{"compound": "α-cristobalite SiO2(101) with 4.9 single silanols per nm²", "system": "band of the scissor of CH2 bonded to C and O (3 modes per cell) at the reacting site after the step O-H* + Hf(OEt)4 → O-Hf(OEt)3* + EtOH, 1.6 nm² cell", "method": "GGA-PBEsol", "remark": "not checked against measurements; the product may have lower forms; rough, from few k-points", "sum of the two in-plane components of the infrared intensity per cell [km/mol]": 5.4}